DFT results

* cubic cobalt aluminide (Pm-3m, No. 221), Ar interstitial defect, lowest-energy site, Ar coordinated by 2 Co and 4 Al: r2SCAN meta-GGA (remark: run without spin, though r2SCAN would give the crystal moments) closest Ar-Co contact 1.98 Å, closest Ar-Al contact 2.12 Å, distance between the Ar atom and the closest Co site of the perfect lattice 1.52 Å